Computed values

SiH3 adsorbed on Si-terminated MnP-type RhSi(011) (axes b < a < c) precovered with 4.4 PF3 per nm², A = 1.58 nm²
functional: RPBE//rev-vdW-DF2
remark: the same calculation in rev-vdW-DF2 missed its lab check on clean surfaces; an adsorbed state may be short-lived
change in adsorption energy from the clean surface (positive if weaker): 1.04 eV

CH/WSi2(112) adsorption system (tetragonal phase, Si-terminated, 14.5 Si/nm² preadsorbed), A = 1.24 nm²
functional: optB88-vdW//rev-vdW-DF2
remark: the same calculation in rev-vdW-DF2 missed its lab check on clean surfaces; the surface itself rearranges; the search may have missed a lower arrangement of the layer
change in adsorption energy from the clean surface (positive if weaker): -0.28 eV

Al(CH3)2Cl adsorbed on the Al/Ni-terminated (110) surface of NiAl precovered with 1.2 iPr-amd per nm², 1.64 nm² cell, iPr-amd: N,N'-diisopropylacetamidinate
functional: RPBE//rev-vdW-DF2
remark: the same calculation in rev-vdW-DF2 missed its lab check on clean surfaces; the clean surface's cell may differ in width
change in adsorption energy from the clean surface (positive if weaker): 1.23 eV

SiH3SiH2 adsorbed on Ru(0001) precovered with 5.9 Cl per nm², 1.02 nm² cell
functional: r2SCAN+rVV10//rev-vdW-DF2
remark: the same calculation in rev-vdW-DF2 missed its lab check on clean surfaces; an adsorbate has partly split; an adsorbed state may be short-lived
change in adsorption energy from the clean surface (positive if weaker): 2.05 eV